DFT results

[r2SCANh] La₃SbO₇ in Cmcm, #63: net magnetic moment = 0.00 μB per atom
[r2SCAN+rVV10] Ga2BiSb in I-42d: Debye mean of the sound speeds = 2.36 km/s, highest sound speed in any direction = 3.93 km/s, lowest sound speed in any direction = 1.77 km/s, acoustic impedance of a polycrystal = 24.2 MRayl, least lattice thermal conductivity at 300 K by Cahill's model = 0.44 W/(m K)